Computed values

crystal	space group	theory	mean Ba on-site force constant [N/m]	mean Rh on-site force constant [N/m]	mean C on-site force constant [N/m]	mean N on-site force constant [N/m]
Ba3Rh(CN)3	P63/m	r2SCAN	74	349	526	421